Computed values

C2H8AgClN2O4 [#14] / r2SCAN+rVV10 / electron effective mass 1.60 electron masses
Sc3MoN4 [#13] / r2SCAN / electron effective mass 0.57 electron masses
AgSb2 [#14] / r2SCAN+rVV10 / electron effective mass 0.19 electron masses
Ba2CaCu2CdO6 [#123] / r2SCAN / electron effective mass 0.99 electron masses
C10H12S3 [#12] / r2SCAN+rVV10 / electron effective mass 7.80 electron masses
CsKIn2Cl4 [#10] / r2SCAN+rVV10 / electron effective mass 0.54 electron masses
LiTb2CuO2Se2 [P-4m2] / r2SCAN / electron effective mass 0.47 electron masses
AcZnAsO [#129] / r2SCAN / electron effective mass 0.24 electron masses